First-principles data

## 4H-SiC, phosphorus atom occupying a carbon lattice site, 4H polytype, charge +1, on the C site with 4 Si at 1.89 Å, atom: P with 4 Si at 2.14 to 2.15 Å, part of the defect
PBEsol ΔSCF on r2SCAN geometries results
remark: such values missed their lab check, which had only other elements
P 2p XPS chemical shift vs. P on the Si site (q = +1): -2.84 eV